- CrRh6Ru (space group P4/mmm, No. 123): SevenNet-l3i5 (machine-learned potential) volume 14 Å3/atom
- Co3Ge3MoSi (space group P1, No. 1): BEEF-vdW volume 13 Å3/atom